First-principles data

Crystal, Case, Method, Remark, Result
"amorphous Si3N4 with 4.3 NH2 and 4.3 NH per nm², carrying the product of N-H* + Ru(cymene)(chd) → N-Ru(cymene)(chd·H)*", "reaction Ru(cymene)(chd·H)* + H2 → RuH(cymene)* + chd·H2, 1.16 nm² periodic slab model", HSE06-D3(BJ)//r2SCAN+rVV10, not checked against measurements; its edge-sharing tetrahedra may be unusually reactive; one patch of a glass that a learned potential made; the reference surface relaxed to a lower form; the slab has a lower form; the surface rearranged as it relaxed, reaction energy from the separated reactants to the separated products 1.13 eV
"Si(100)-(2×1), with one H on each dimer atom, carrying the product of Mo(cht)(CO)3 → Mo(cht)(CO)2* + CO", "H2 adsorbed, 1.18 nm² periodic slab model", rev-vdW-DF2//r2SCAN+rVV10, not checked against measurements, "adsorption energy of the intact molecule, negative when bound -0.06 eV"
non-crystalline SiO2 with 4.1 surface OH groups per square nanometer, "bis(ethylcyclopentadienyl)ruthenium adsorbed on a full inhibitor layer of phenol (bound by phenol + OH* → C6H5O* + H2O; 4.1 per nm²), 1.45 nm² periodic slab model", r2SCAN+rVV10, one patch of a glass that a learned potential made; the slab has a lower form, minimum C(molecule)–H(inhibitor) distance 2.62 Å; height of the precursor's Ru relative to the undisturbed layer's topmost non-H atom 0.3 Å; Bader charge of the adsorbate 0.01 e
bare Mo(110), "MoO2Cl2 adsorbed on a full inhibitor layer of hexanethiol (bound by HexSH → C6H13S* + ½ H2; 5.9 per nm²), less one molecule per cell,, 1.54 nm² cell", optB88-vdW//r2SCAN+rVV10, "not checked against measurements; it binds more strongly between the inhibitors; the adsorbed precursor is ionized, so this holds only at about one per cell; the reference layer relaxed to a lower form", "adsorption energy of the intact molecule, negative when bound -0.89 eV"
TiN(111) with NH adsorbed at full coverage in the would-be N positions of the next layer, "reaction N-H* + MoOCl4 → N-MoCl4(OH)*, 0.93 nm² periodic slab model", RPBE//r2SCAN+rVV10, r2SCAN+rVV10 missed its lab check on barriers; crowded by its periodic images; the adsorbed molecule is an ion, activation energy from the adsorbed state 1.71 eV
clean tungsten (110) surface, "reaction [C4H9S]* + HfCl4 → Cl* + [C4H9S]HfCl3* at a full inhibitor layer of butanethiol (bound by BuSH → C4H9S* + ½ H2; 6.1 per nm²), less one molecule per cell,, lateral cell area 1.48 nm², under 10 Pa of gas", transition-state theory on rev-vdW-DF2//r2SCAN+rVV10, "not checked against measurements; from a constrained structure, not a true saddle; the reference layer relaxed to a lower form; the top may be a constrained point on the way into the layer; with estimated vibrations", "Arrhenius activation energy of the reaction from the adsorbed state at 250 °C 0.75 eV; log10 k_fwd (k_fwd in s⁻¹, adsorbed reactant) at 250 °C 4.4; log10(k_−1/s⁻¹) for the reverse step at 250 °C 0.6; log10 of the gross forward rate per site in s⁻¹ at 250 °C, not corrected for the reverse reaction -5.5"
non-crystalline HfO2 with 6.7 surface OH groups per square nanometer, "reaction [C4H9S]* + Y(MeCp)3 → MeCp* + [C4H9S]Y(MeCp)2 (Y(MeCp)3 = tris(methylcyclopentadienyl)yttrium) at a full inhibitor layer of butanethiol (bound by BuSH + OH* → C4H9S* + H2O; 3.3 per nm²), 1.19 nm² periodic slab model", ωB97M-V//r2SCAN+rVV10, not checked against measurements; one patch of a glass that a learned potential made, reaction energy from the separated reactants to the separated products 1.05 eV
hydroxylated (0001) surface of hexagonal La2O3 with 10.0 OH groups per nm², "reaction MoCl5 → MoCl4* + Cl* at a full inhibitor layer of butanethiol (bound by BuSH + OH* → C4H9S* + H2O; 5.8 per nm²), lateral cell area 1.20 nm², under 10 Pa of gas", transition-state theory on optB88-vdW//r2SCAN+rVV10, "not checked against measurements; a structure isn't fully relaxed; a surface atom is drawn up, over an unknown barrier; from a constrained structure, not a true saddle; the slab has a lower form; the surface has many forms, and lower ones may exist; with estimated vibrations", "log10 k_fwd (k_fwd in s⁻¹, adsorbed reactant) at 400 °C -17.5"
clean ruthenium (0001) surface, "reaction [C2H3O2]* + Ru(acac)2(CO)2 → [C2H3O2]Ru(acac)2(CO)* + CO (Ru(acac)2(CO)2 = bis(acetylacetonato)dicarbonylruthenium) at a full inhibitor layer of acetic acid (bound by AcOH → C2H3O2* + ½ H2; 7.6 per nm²), less one molecule per cell,, 1.57 nm² periodic slab model", r2SCAN+rVV10, an unconfirmed saddle, length of the reacting Ru–O bond in the transition-state structure 2.10 Å; length of the reacting Ru–C bond in the transition-state structure 2.63 Å
"amorphous Si2N2O with 1.7 NH2, 3.4 OH and 3.4 NH per nm²", "methoxo(methyl)bis(methylcyclopentadienyl)hafnium adsorbed, 1.18 nm² cell", rev-vdW-DF2//r2SCAN+rVV10, not checked against measurements; one patch of a glass that a learned potential made; the slab has a lower form, "adsorption energy of the intact molecule, negative when bound -1.04 eV"
a-WO3 surface (4.1 OH nm⁻²) representing the native oxide of tungsten, "reaction O-H* + MoO2Cl2 → O-MoO2Cl* + HCl at a full inhibitor layer of 3-hexyne (bound by hexyne + H* → C6H11*; 2.7 per nm²), lateral cell area 1.46 nm², under 10 Pa of gas", transition-state theory on rev-vdW-DF2//r2SCAN+rVV10, "not checked against measurements; from a constrained structure, not a true saddle; one patch of a glass that a learned potential made; with estimated vibrations", "log10 of net reaction events per site per second at 250 °C, disregarding competing reactions -13.4; log10 of net reaction events per site per second at 400 °C, disregarding competing reactions -10.6; log10 of net reaction events per site per second at 550 °C, disregarding competing reactions -8.7"
"Ge(100)-(2×1) with two H per dimer, one on each dimer atom", "reaction Ge-H* + MoO2Cl2 → Ge-Cl* + MoHO2Cl, lateral cell area 1.28 nm², under 10 Pa of gas", transition-state theory on r2SCAN+rVV10, this method missed its lab check on sticking probabilities, "log10 of net reaction events per site per second at 150 °C, disregarding competing reactions -6.0; log10 of net reaction events per site per second at 250 °C, disregarding competing reactions -4.9; log10 of net reaction events per site per second at 350 °C, disregarding competing reactions -4.2; log10 of net reaction events per site per second at 450 °C, disregarding competing reactions -3.6"
clean platinum (111) surface, "reaction Ru(cymene)(chd) → Ru(chd)* + cymene* (Ru(cymene)(chd) = (1,3-cyclohexadiene)(p-cymene)ruthenium), lateral cell area 1.07 nm², under 10 Pa of gas", transition-state theory on r2SCAN+rVV10, "this method missed its lab check on sticking probabilities; from a constrained structure, not a true saddle; its electronic state is in doubt; with estimated vibrations", log10(k_−1/s⁻¹) for the reverse step at 250 °C 4.9
clean copper (110) surface, "reaction C4H9S* → C4H8 + SH* at a full inhibitor layer of butanethiol (bound by BuSH → C4H9S* + ½ H2; 5.6 per nm²), 1.08 nm² periodic slab model", r2SCAN+rVV10, a surface atom is also pulled from its site; other bonds change too, bond distance of the new H-S bond in the final state 1.35 Å
bare Ir(111), "reaction MoCl5 → MoCl4* + Cl* at a full inhibitor layer of (dimethylamino)trimethylsilane (bound by SiMe3(NMe2) → SiC5H14N* + ½ H2; 1.9 per nm²), 1.59 nm² cell, gas at 10 Pa", transition-state theory on r2SCAN+rVV10, "not checked against measurements; from a constrained structure, not a true saddle; the adsorbed precursor is ionized, so this holds only at about one per cell; the inhibitors move aside, over an unknown barrier; the rate leaves out the wait in a deeper state, so may be far too fast; the top may be a constrained point on the way into the layer; the top may be too high; with estimated vibrations", log10 of the prefactor of the reaction from the adsorbed state in s⁻¹ at 400 °C 11.4
clean TiSi2(001) with the C54 structure, "MoCl5 adsorbed on a full inhibitor layer of bis(dimethylamino)dimethylsilane (bound by SiMe2(NMe2)2 → SiC4H12N* + C2H6N*; 1.3 per nm²), less one molecule per cell,, lateral cell area 1.57 nm², under 10 Pa of gas", transition-state theory on rev-vdW-DF2//r2SCAN+rVV10, not checked against measurements; its electronic state is in doubt; the slab has a lower form; with estimated vibrations, "log10 θ_mol,eq (fractional, non-reactive) at 400 °C 0.0"
"bare TaN(100), cubic phase, distorted", "reaction MoO2(acac)2 → C10H13MoO6* + H* (by C-H scission, on the surface's metal atoms; MoO2(acac)2 = bis(acetylacetonato)dioxomolybdenum), lateral cell area 1.54 nm², under 10 Pa of gas", transition-state theory on optB88-vdW//r2SCAN+rVV10, r2SCAN+rVV10 missed its lab check on sticking probabilities; crowded by its periodic images; its electronic state is in doubt; other bonds change too; the ideal slab's distortion is peculiar to this cell, log10(k_−1/s⁻¹) for the reverse step at 250 °C 9.3
amorphous Al2O3 with a surface F density of 7.2 nm⁻², "reaction Hf(OtBu)4 → Hf(OtBu)3* + OtBu* (Hf(OtBu)4 = tetrakis(tert-butoxo)hafnium), 2.22 nm² periodic slab model", ωB97M-V//r2SCAN+rVV10, r2SCAN+rVV10 missed its lab check on barriers; a higher saddle may lie on the way; an unconfirmed saddle; includes a rearrangement of the surface; one patch of a glass that a learned potential made; the slab has a lower form, activation energy from the adsorbed state 0.23 eV
"disordered RuO2 layer on Ru(0001), with 3.8 OH per nm² (a model of ruthenium's native oxide), carrying the product of WF6 → WF5* + F* (with further changes of bonds)", "reaction WF5* + H2 → WHF4* + HF, 1.57 nm² periodic slab model", r2SCAN+rVV10, one patch of a glass that a learned potential made; the precursor's own reaction is doubtful, dTS(H–F) of the bond formed in the reaction 1.48 Å; dTS(W–H) of the bond formed in the reaction 1.98 Å; interatomic H–H distance at the TS for a bond that breaks 0.83 Å; Ru–F separation at the saddle point for the bond that breaks 2.99 Å; W–F separation at the saddle point for the bond that breaks 3.20 Å; lower bound on the imaginary frequency of the transition state 196 cm⁻¹
amorphous InGaZnO4 with 6.9 OH per nm², "reaction Ru(tmm)(CO)3 → Ru(tmm)(CO)2* + CO (Ru(tmm)(CO)3 = tricarbonyl(trimethylenemethane)ruthenium) at a full inhibitor layer of aniline (bound by aniline + OH* → C6H6N* + H2O; 4.3 per nm²), 1.16 nm² cell, gas at 10 Pa", transition-state theory on rev-vdW-DF2//r2SCAN+rVV10, "not checked against measurements; from a constrained structure, not a true saddle; one patch of a glass that a learned potential made; the slab has a lower form; with estimated vibrations", "log10 k_fwd (k_fwd in s⁻¹, adsorbed reactant) at 250 °C -30.7"